Simulation summary

Mn3AuN (P-4m2), (110) in-plane biaxial strain of +3% by SCAN -> density of states within about 0.4 eV of the Fermi level 0.407 states/eV per atom, largest spin moment on one atom 3.830 μB, energy relative to the unstrained cell 17.60 meV/atom, mean in-plane stress, positive in tension 7.167 GPa